NiSi (space group Pnma), interstitial P, P takes a site of Ni and pushes that atom out, under 1 bar each of PH3 and H2, if no compound forms
functional: PBEsol on rescaled r2SCAN geometries
remark: not checked against measurements
log10 of the phosphorus solubility (atoms per host atom) at 100 °C: -32.9
log10 of the phosphorus solubility (atoms per host atom) at 400 °C: -18.1
log10 of the phosphorus solubility (atoms per host atom) at 800 °C: -11.0

Mo (space group Im3̄m, #229), P bound to a monovacancy, vacancies in thermal equilibrium, P2 partial pressure of 1 bar, neglecting compound formation
functional: PBEsol on rescaled r2SCAN geometries
remark: not checked against measurements; beyond the dilute limit, so only a formal value
log10 of the phosphorus solubility (atoms per host atom) at 100 °C: 15.7
log10 of the phosphorus solubility (atoms per host atom) at 400 °C: 7.0
log10 of the phosphorus solubility (atoms per host atom) at 800 °C: 3.0